At the r²SCAN level, Y$_2$ScFeGe$_3$ (space group #12) shows an energy of formation of -0.76 eV per atom.

At the r²SCAN level, Mn$_2$Fe$_3$Al$_4$ (space group #12) shows an energy of formation of -0.17 eV per atom.

At the r²SCAN level, cubic SrVO$_3$ shows an energy of formation of -3.04 eV per atom.

At the r²SCAN level, PdPt$_3$ (space group #139) shows an energy of formation of -0.03 eV per atom.

According to r²SCAN, BaTe2 (space group I4/mcm) has an energy of formation of -1.43 eV per atom.

According to r²SCAN, NbPt6Ga (space group P4/mmm) has an energy of formation of -0.60 eV per atom.

At the HSE level, Sr$_2$OTe (space group #129) shows an energy of formation of -2.36 eV per atom.

At the r²SCAN level, Ag$_2$Cu$_2$O$_3$ (space group #141) shows an energy of formation of -0.51 eV per atom.